Computed values

## CdIr₉Mg₂ (Imm2, orthorhombic)
DFT-LDA results
density of states within about 0.4 eV of the Fermi energy: 0.613 states/eV per atom